When N on O's site in wurtzite ZnO [P63mc] (charge 0, spin 1/2, about Cs symmetry, nucleus: Zn with 3 O at 1.95 to 1.99 Å and 1 N at 1.98 Å, 1.98 Å from the atom with the most spin, mean of 2 alike) is calculated with HSE06 (remark: its structure isn't quite that of the measured centre; the isotropic part lacks core polarization), the isotropic ⁶⁷Zn hyperfine coupling a is -4.17 MHz and the axial ⁶⁷Zn hyperfine coupling b (A∥ = a + 2b) is 5.32 MHz.